First-principles data

According to HSE06, YSc2Al6 in P6/mmm has a lowest optical phonon frequency at Γ (imaginary shown as negative) of 146.2 1/cm.